Computed values

Crystal & System & Theory & Remark & TS energy shift, covered minus clean surface, gas-referenced [eV] \\
\hline
reaction Ru(C2H5)Cp(CO)2* → Ru(cyclo[CCHCHCHCH])(C2H5)(CO)2* + H* on Ru(0001) precovered with 5.0 C2H5 per nm² & 1.59 nm² cell & rev-vdW-DF2 & this method missed its lab check on clean surfaces' barriers; the layer rearranges into a higher form than its reference, and a lower one may exist; the search may have missed a lower arrangement of the layer; it binds differently on the clean surface & 1.95 \\
Mo(CO)$_2$* → Mo(CO)* + CO* on Mo(321) precovered with 10.8 N atoms/nm² & 1.11 nm² cell & r²SCAN+rVV10//rev-vdW-DF2 & the same calculation in rev-vdW-DF2 missed its lab check on clean surfaces' barriers; the layer has a lower arrangement that the search missed; the surface itself rearranges; the layer rearranges into a higher form than its reference, and a lower one may exist; the search may have missed a lower arrangement of the layer; only an estimate, as no saddle converged & 1.48 \\